Simulation summary

Within HISS, a Pt_Ga center in zincblende GaP in F-43m (total magnetization (μB): 1 for q = -2, 0 for q = -3) (remark: such barriers missed their lab check, and real ones can be far lower) is found to have a classical electron-capture energy barrier from the crossing of the configuration-coordinate curves, initial charge -2 of 0.00 eV and a Marcus barrier for conduction-band electron capture by the -2 charge state of 0.00 eV. Within DFT (r2SCAN), a C_O center in A-type La2O3 (net spin moment: 0 μB for charge +6, 1 μB for charge +5, metastable defect configuration for charge +6) (remark: one charge is never the lowest (negative U); an unsure charge correction; the host also self-traps holes; such barriers missed their lab check, and real ones can be far lower) is found to have a classical hole trapping barrier from configuration-coordinate potential energy curves, defect charge +5 before capture of 0.00 eV and a ΔEb for h⁺ capture (Marcus), initial charge state +5 of 0.01 eV. Within DFT (r2SCAN), the H_i–O_i complex in beta-Ga2O3 (net spin moment: 1 μB for charge 0, 0 μB for charge -1, metastable defect configuration for charge -1) (remark: one charge is never the lowest (negative U); the carrier changes its orbital on the way; such barriers missed their lab check, and real ones can be far lower) is found to have a classical electron-capture energy barrier from the crossing of the configuration-coordinate curves, initial charge 0 of 0.05 eV and a Marcus barrier for conduction-band electron capture by the 0 charge state of 0.01 eV. Within DD-r2SCAN, a Cu_i center in alpha-Al2O3 in R-3c (total magnetization (μB): 0 for q = +1, 1 for q = 0) (remark: one charge is never the lowest (negative U); from an extrapolated curve; such barriers missed their lab check, and real ones can be far lower) is found to have a classical electron-capture energy barrier from the crossing of the configuration-coordinate curves, initial charge +1 of 0.11 eV and a Marcus barrier for conduction-band electron capture by the +1 charge state of 0.10 eV. Within DD-r2SCAN, an Os_Ti center in tetragonal SrTiO3 (total magnetization (μB): 2 for q = +2, 3 for q = +1) (remark: the carrier changes its orbital on the way; depends on the cell's size; may include a distortion of the host itself; such barriers missed their lab check, and real ones can be far lower) is found to have a classical electron-capture energy barrier from the crossing of the configuration-coordinate curves, initial charge +2 of 0.59 eV, a Marcus barrier for conduction-band electron capture by the +2 charge state of 0.60 eV and a ΔEb for h⁺ capture (Marcus), initial charge state +1 of 0.07 eV. Within hybrid DFT (HSE06), C on Si's site next to interstitial F in 4H-SiC in P63mc (on the hexagonal site of Si, net spin 0 μB at charge +1 and 1 μB at charge 0) (remark: one charge is never the lowest (negative U); such barriers missed their lab check, and real ones can be far lower) is found to have a classical electron-capture energy barrier from the crossing of the configuration-coordinate curves, initial charge +1 of 0.13 eV, a Marcus barrier for conduction-band electron capture by the +1 charge state of 0.17 eV, a classical hole trapping barrier from configuration-coordinate potential energy curves, defect charge 0 before capture of 0.87 eV and a ΔEb for h⁺ capture (Marcus), initial charge state 0 of 0.64 eV. Within HISS, Cu on Ti's site in anatase TiO2 in I41/amd (net spin 5 μB at charge +2 and 4 μB at charge +1) (remark: the same atoms are lower as another defect; a lower electronic state was found; a real capture probably passes through an excited state; from an extrapolated curve; such barriers missed their lab check, and real ones can be far lower) is found to have a classical electron-capture energy barrier from the crossing of the configuration-coordinate curves, initial charge +2 of 1.63 eV. A K_Ga center in α-GaN (total magnetization (μB): 1 for q = +1, 2 for q = 0) was studied in HISS (remark: the spin is unsure; may be a broken-symmetry spin state; the carrier's state changes on the way, so the curve is extrapolated; from an extrapolated curve; such barriers missed their lab check, and real ones can be far lower), where its classical electron-capture energy barrier from the crossing of the configuration-coordinate curves, initial charge +1 equals 1.44 eV. An Ir_Al center in wurtzite AlN in P63mc (net spin moment: 2 μB for charge -2, 1 μB for charge -3, metastable defect configuration for charge -3) was studied in DD-r2SCAN (remark: the carrier changes its orbital on the way; from an extrapolated curve; such barriers missed their lab check, and real ones can be far lower), where its classical electron-capture energy barrier from the crossing of the configuration-coordinate curves, initial charge -2 equals 0.00 eV. An Ir_In center in bixbyite In2O3 in Ia-3 (In site with O coordination number 6 and average bond distance 2.18 Å, supercell moment 2 μB for charge +2, 1 μB for charge +1) was studied in DFT (r2SCAN) (remark: the host also self-traps holes; from an extrapolated curve; such barriers missed their lab check, and real ones can be far lower), where its classical hole trapping barrier from configuration-coordinate potential energy curves, defect charge +1 before capture equals 0.01 eV. A Cl_S center in 2H-WS2 in P63/mmc (total magnetization (μB): 0 for q = +1, 1 for q = 0) was studied in hybrid DFT (HSE06) (remark: such barriers missed their lab check, and real ones can be far lower), where its classical hole trapping barrier from configuration-coordinate potential energy curves, defect charge 0 before capture equals 0.37 eV. The Al_Si–H_i complex in low quartz (SiO2) (total magnetization (μB): 1 for q = -1, 0 for q = -2) was studied in DFT (r2SCAN) (remark: one charge is never the lowest (negative U); the pair isn't bound at some charges; one vibration describes it poorly; such barriers missed their lab check, and real ones can be far lower), where its classical electron-capture energy barrier from the crossing of the configuration-coordinate curves, initial charge -1 equals 0.30 eV, its Marcus barrier for conduction-band electron capture by the -1 charge state equals 0.06 eV and its ΔEb for h⁺ capture (Marcus), initial charge state -2 equals 0.69 eV. N on O's site in HfSiO4 in I41/amd (net spin 2 μB at charge +3 and 1 μB at charge +2, in a metastable form at charge +2) was studied in hybrid DFT (HSE06) (remark: one charge is never the lowest (negative U); the same atoms are lower as another defect; the spin is unsure; from an extrapolated curve; such barriers missed their lab check, and real ones can be far lower), where its classical electron-capture energy barrier from the crossing of the configuration-coordinate curves, initial charge +3 equals 1.88 eV. Within hybrid DFT (HSE06), a Zn_Si center in zincblende SiGe (ordered alloy, total magnetic moment 1 μB for q = -1 and 0 μB for q = -2) (remark: from an extrapolated curve; such barriers missed their lab check, and real ones can be far lower) is found to have a classical hole trapping barrier from configuration-coordinate potential energy curves, defect charge -2 before capture of 0.93 eV. A V_Sn center in rutile SnO2 (total magnetization (μB): 1 for q = -3, 0 for q = -4) was studied in DD-r2SCAN (remark: an unsure charge correction; the carrier changes its orbital on the way; such barriers missed their lab check, and real ones can be far lower), where its classical electron-capture energy barrier from the crossing of the configuration-coordinate curves, initial charge -3 equals 0.06 eV, its Marcus barrier for conduction-band electron capture by the -3 charge state equals 0.05 eV and its ΔEb for h⁺ capture (Marcus), initial charge state -4 equals 0.61 eV. Within DFT (r2SCAN), Mg on Ge's site in α-quartz GeO2 in P3121 (net spin 1 μB at charge -1 and 0 μB at charge -2) (remark: such barriers missed their lab check, and real ones can be far lower) is found to have a classical electron-capture energy barrier from the crossing of the configuration-coordinate curves, initial charge -1 of 0.27 eV, a Marcus barrier for conduction-band electron capture by the -1 charge state of 0.53 eV and a ΔEb for h⁺ capture (Marcus), initial charge state -2 of 0.57 eV. The La_Zr–V_O complex in HfZrO4 in Pc (O site, CN = 1 Hf + 2 Zr, ⟨d⟩ = 2.11 Å, M = 1 μB (q = 0) and 0 μB (q = -1)) was studied in DD-r2SCAN (remark: such barriers missed their lab check, and real ones can be far lower), where its classical electron-capture energy barrier from the crossing of the configuration-coordinate curves, initial charge 0 equals 0.09 eV and its Marcus barrier for conduction-band electron capture by the 0 charge state equals 0.07 eV. Within HISS, a Tc_Zr center in monoclinic ZrO2 in P21/c (total magnetization (μB): 2 for q = +1, 3 for q = 0) (remark: from an extrapolated curve; such barriers missed their lab check, and real ones can be far lower) is found to have a classical electron-capture energy barrier from the crossing of the configuration-coordinate curves, initial charge +1 of 1.20 eV. A N_O center in bixbyite Sc2O3 (total magnetization (μB): 1 for q = 0, 0 for q = -1) was studied in DFT (r2SCAN) (remark: such barriers missed their lab check, and real ones can be far lower), where its classical electron-capture energy barrier from the crossing of the configuration-coordinate curves, initial charge 0 equals 0.83 eV, its Marcus barrier for conduction-band electron capture by the 0 charge state equals 0.91 eV and its ΔEb for h⁺ capture (Marcus), initial charge state -1 equals 0.04 eV. Within HISS, a V_O center in ZrSiO4 in I41/amd (total magnetization (μB): 1 for q = +1, 0 for q = 0) (remark: one charge is never the lowest (negative U); such barriers missed their lab check, and real ones can be far lower) is found to have a classical electron-capture energy barrier from the crossing of the configuration-coordinate curves, initial charge +1 of 1.00 eV, a Marcus barrier for conduction-band electron capture by the +1 charge state of 0.79 eV, a classical hole trapping barrier from configuration-coordinate potential energy curves, defect charge 0 before capture of 0.96 eV and a ΔEb for h⁺ capture (Marcus), initial charge state 0 of 0.90 eV. A N_B center in BN in F-43m (total magnetization (μB): 1 for q = +1, 0 for q = 0) was studied in hybrid DFT (HSE06) (remark: from an extrapolated curve; such barriers missed their lab check, and real ones can be far lower), where its classical electron-capture energy barrier from the crossing of the configuration-coordinate curves, initial charge +1 equals 1.71 eV and its classical hole trapping barrier from configuration-coordinate potential energy curves, defect charge 0 before capture equals 0.92 eV. Within DFT (r2SCAN), interstitial Fe in monoclinic HfO2 in P21/c (net spin 3 μB at charge +3 and 4 μB at charge +2) (remark: the spin is unsure; a lower electronic state was found; from an extrapolated curve; such barriers missed their lab check, and real ones can be far lower) is found to have a classical electron-capture energy barrier from the crossing of the configuration-coordinate curves, initial charge +3 of 0.74 eV. Within HISS, an Ag_C center in diamond (C) (total magnetization (μB): 2 for q = -1, 1 for q = -2) (remark: the spin is unsure; from an extrapolated curve; such barriers missed their lab check, and real ones can be far lower) is found to have a classical electron-capture energy barrier from the crossing of the configuration-coordinate curves, initial charge -1 of 2.37 eV. A Pd_Ga center in CuAu-I ordered InGaAs2 (total magnetization (μB): 1 for q = 0, 0 for q = -1) was studied in HISS (remark: from an extrapolated curve; such barriers missed their lab check, and real ones can be far lower), where its classical hole trapping barrier from configuration-coordinate potential energy curves, defect charge -1 before capture equals 0.10 eV.